Pt2As in P4/nmm by SevenNet-l3i5 (machine-learned potential) (remark: doubtful: it relaxed to a cell whose proportions differ from the given one's by over 8%) => ΔH_f -0.06 eV per atom
Mn3CdTe4 in P-3m1, FM state by PBE => ΔH_f -0.10 eV per atom
Sn2HfSiO8 in Cmm2 by PBEsol => ΔH_f -2.42 eV per atom
ordered GaSb0.25As0.75 in P-43m by PET-OMat-S (machine-learned potential) => ΔH_f -0.26 eV per atom
V2Pt3SSe9 in P3m1 by LDA (remark: doubtful: it includes the strain energy of another functional's geometry) => ΔH_f -0.49 eV per atom
Fe2MnY4B6 in R-3m by PBE => ΔH_f -0.42 eV per atom
Na2VNbO6 in Fm-3m by PBEsol => ΔH_f -2.41 eV per atom
Al5Y2N7 in R-3m by PET-MAD-S 1.6 (machine-learned potential) => ΔH_f -1.41 eV per atom
Zr2Cr4Si5 in Ibam by PBE => ΔH_f -0.55 eV per atom
PbMgO2 in P4mm by rev-vdW-DF2 => ΔH_f -1.80 eV per atom
GaZn2K in F-43m by PET-MAD-S 1.6 (machine-learned potential) => ΔH_f 0.29 eV per atom
WTa2Ge6 in C222 by PET-MAD-S 1.6 (machine-learned potential) => ΔH_f -0.06 eV per atom
Fe2PdPt in P4mm by PET-OMat-S (machine-learned potential) => ΔH_f -0.10 eV per atom
ZrNiSi4 in R-3m by PBEsol => ΔH_f -0.49 eV per atom
ZrAgS2 in R3m by r2SCAN (remark: doubtful: it includes the strain energy of another functional's geometry) => ΔH_f -1.15 eV per atom
Al2SrB2S7 in R32 by rSCAN => ΔH_f -1.07 eV per atom